First-principles data

Rh Σ5 (001) twist GB (fcc) with C, most stable site, solute coverage of 1 atom per 0.72 nm² by r²SCAN => shortest C-Rh distance from the solute 1.98 Å, Bader charge of the C solute -0.57 e, Voronoi volume of the C solute 9.0 Å³